compound, case, method, remark, energy above the wurtzite film [meV per formula unit]
"ZnO:Ca (25 cat%), layered hexagonal structure with the layers fixed flat", "film constrained in plane to the (0001) net of the wurtzite phase, equibiaxial strain 0%, alloy modeled by one Zn₃₆Ca₁₂O₄₈ SQS", LDA, not checked against measurements, 171.0